Computed values

| compound | space group | case | functional | result |
|---|---|---|---|---|
| orthorhombic Pd₂Y₇Se₂ | Imm2, orthorhombic | - | MS-PBEl | density of states within about 0.4 eV of the Fermi energy 0.852 states/eV per atom |
| orthorhombic Nb₃TaCu₂Sb₆ | Fmm2, orthorhombic | - | mBEEF | density of states within about 0.4 eV of the Fermi energy 0.540 states/eV per atom; mixing enthalpy with respect to P4̄m2 CuNb₂Sb₃ and P4̄m2 CuTa₂Sb₃ -1.323 meV atom⁻¹ |
| tetragonal AuAg₃Pt₄W₄ | I4mm, tetragonal | - | r2SCAN meta-GGA | density of states within about 0.4 eV of the Fermi energy 0.406 states/eV per atom; mixing enthalpy with respect to P4/nmm WPtAg and P4/nmm WPtAu -10.83 meV atom⁻¹ |
| CaPdZn11 | P-1 | - | OFR2 | density of states within about 0.4 eV of the Fermi energy 0.326 states/eV per atom |
| rhombohedral Al₄Pt₃Rh | R3, rhombohedral | Zn_{Al} center (next to 6 Al, 5 Pt and 2 Rh), on 1 of 16 sublattice sites | r²SCAN+SOC | density of states within about 0.4 eV of the Fermi energy 0.405 states/eV per atom |
| rhombohedral Al₃Pd₄Ti | R3̄m, rhombohedral | - | HSE06 hybrid DFT | density of states within about 0.4 eV of the Fermi energy 0.367 states/eV per atom |
| rhombohedral Co₃CrTa₂ | R3̄m, rhombohedral | Ni_{Co} center, on 1 of 12 sublattice sites | r2SCAN meta-GGA | density of states within about 0.4 eV of the Fermi energy 1.186 states/eV per atom |
| trigonal NbZr₂Hf₂S₁₀ | P3̄m1, trigonal | V_{S}× center (site 3 of 5), 45-site supercell | HSE06+D3(BJ) | density of states within about 0.4 eV of the Fermi energy 0.309 states/eV per atom |
| hexagonal Zn₃Pt₂Ge₂ | P6₃/mmc, hexagonal | In_{Zn} center (9-fold site), on 1 of 18 sublattice sites | r2SCAN meta-GGA | density of states within about 0.4 eV of the Fermi energy 0.268 states/eV per atom |
| trigonal Al₃Ru₆NbTi₂ | P3̄m1, trigonal | Al_{Ti}× center, 36-site supercell | HSE06 hybrid DFT | density of states within about 0.4 eV of the Fermi energy 0.478 states/eV per atom |
| tetragonal SnMg₂SrSi | I4mm, tetragonal | - | GGA-PBEsol | density of states within about 0.4 eV of the Fermi energy 0.375 states/eV per atom |
| tetragonal AgAuZr₆ | I4/mmm, tetragonal | - | SOGGA11 | density of states within about 0.4 eV of the Fermi energy 0.868 states/eV per atom |